First-principles data

At the r2SCAN+rVV10 level, Cs2TaI6 (#225) shows a formation energy per atom of -1.1 eV per atom.
According to DFT-r2SCAN, SrCu12 (I4/mmm) has a formation energy per atom of 0.0 eV per atom.
At the r2SCAN+rVV10 level, K2AgSn3S8 (#160) shows a formation energy per atom of -0.7 eV per atom.
According to r2SCAN+rVV10, TlSbP2Se6 (P21) has a formation energy per atom of -0.3 eV per atom.